Formula & Case & Method & Result \\
\hline
the first intermediate in the aqueous oxidation of the Ge-Si bond of GeH2(SiH3)-SiH3 (a cluster model of SiGe) by H2O2 & 6 further explicit waters, etchant at 1 mol/L, multistep oxidation; at this point: with the bond whole & B3LYP-D4/C-PCM & Ge-Si distance (bond to the leaving group) 2.411 Å \\
first transition state in the aqueous oxidation of the Ge-Si bond of GeH2-Si on an edge of a ten-atom cage cut from silicon and capped with H, as on a (100) face, with Si elsewhere (a cluster model of SiGe) by peracetic acid & 3 further explicit waters, etchant at 1 mol/L, multistep oxidation; at this point: Si-O forms & B3LYP-D4/C-PCM & Ge-Si distance (bond to the leaving group) 2.401 Å; magnitude of the imaginary frequency 59 cm-1 \\